Calculated properties

crystal & system & functional & remark & result \\
\hline
H-covered Ge(100)-p(2×1) with all dimers doubly occupied (one H per dimer Ge) & Si atom (in Cl3Si; bonded to 3 Cl, and to Ge of the surface) of the adsorbed product of the step Ge-H* + SiCl4 → Ge-SiCl3* + HCl, surface coverage 0.78 nm⁻² & PBEsol ΔSCF on r2SCAN+rVV10 geometries & not checked against measurements; the product may have lower forms & Si 2p3/2 binding energy shift relative to Si bonded to 4 Cl in gas-phase SiCl4 -3.19 eV \\
α-cristobalite SiO2(101) with 4.9 single silanols per nm² & band of the Hf-O stretch of OH bonded to Hf (the highest in wavenumber of 3 such; one mode per cell) at the reacting site before the step Hf-O-H* + AlMe3 → Hf-O-AlMe2* + CH4 (earlier: HfCl4 binds at O-H and loses Cl as HCl, then H2O replaces the grafted group's Cl with OH, releasing HCl (three times)), 1.6 nm² cell & DFT (PBEsol) & such values missed their lab check in r2SCAN+rVV10; less sure, as it couples to atoms that were held & harmonic vibrational frequency 700 1/cm \\